DFT results

CaRh3Sn2 (space group P6mm), neutral Ca vacancy, 36-atom cell, from the pure elements by PBEsol -> formation energy 3.69 eV
Hf$_3$GeCN (space group P-3m1, No. 164), O$_{\mathrm{N}}$ defect, with 12.5% oxygen by r2SCAN+SOC -> density of states within about 0.4 eV of the Fermi level 0.309 states/eV per atom
CdCs$_2$S$_2$ (space group Ibam, No. 72), Zn$_{\mathrm{Cd}}$ defect, 1-in-6 replacement by HSE12 -> theoretical widest gap near the Fermi level 3.640 eV, theoretical gap between filled and empty levels 3.640 eV
ZnAgPtSc, (110) film, thickness t ≈ 9 Å by HSE06 -> work function 4.07 eV